{"formula": "Nb₂W₂Mo(010) surface", "sg": "#42", "case": "9.0 Å thick film", "xc": "r²SCAN+rVV10", "E_surf [J m-2]": 3.22}
{"formula": "La₂Zn₂In(100) surface", "sg": "#127", "case": "7.2 Å thick film", "xc": "DFT-r2SCAN", "E_surf [J m-2]": 0.96}
{"formula": "Nb₈Au(101) surface", "sg": "#139", "case": "6.4 Å thick film", "xc": "DFT-HSE06", "remark": "doubtful: it includes the strain energy of another functional's geometry", "E_surf [J m-2]": 2.54}
{"formula": "CoCu₄Al₅(100) surface", "sg": "#12", "case": "20.0 Å thick film", "xc": "DFT (LDA)", "remark": "doubtful: it includes the strain energy of another functional's geometry", "E_surf [J m-2]": 2.17}
{"formula": "LiSrAs(010) surface", "sg": "#62", "case": "4.5 Å thick film", "xc": "MACE-MPA-0 (machine-learned potential)", "E_surf [J m-2]": 0.67}
{"formula": "ordered Mg₀.₅Cd₀.₅Te(112̄0) surface", "sg": "#160", "case": "6.9 Å thick film", "xc": "DFT-HSE06", "E_surf [J m-2]": 0.31}
{"formula": "Hf₃ZrBi₂P₂(112̄0) surface", "sg": "#156", "case": "7.6 Å thick film", "xc": "DFT-PBEsol", "E_surf [J m-2]": 1.63}
{"formula": "Fe₂NiAs(100) surface", "sg": "#139", "case": "3.5 Å thick film", "xc": "PET-OMat-S (machine-learned potential)", "E_surf [J m-2]": 1.43}
{"formula": "LaTa₂Fe₃(110) surface", "sg": "#123", "case": "8.6 Å thick film", "xc": "DFT-r2SCAN", "remark": "doubtful: the reference from which the result counts may be unsound", "E_surf [J m-2]": 1.37}
{"formula": "ordered AgCl₀.₅Br₀.₅(100) surface", "sg": "#42", "case": "16.8 Å thick film", "xc": "PET-MAD-S 1.6 (machine-learned potential)", "E_surf [J m-2]": 0.10}
{"formula": "VCr7", "sg": "I4/mmm", "case": "(100) surface, 6.0 Å film", "xc": "vdW-DF2", "remark": "doubtful: it includes the strain energy of another functional's geometry", "E_surf [J m-2]": 2.76}
{"formula": "LuMn₂Ge₂(100) surface", "sg": "#139", "case": "5.8 Å thick film", "xc": "DFT-PBEsol", "E_surf [J m-2]": 2.04}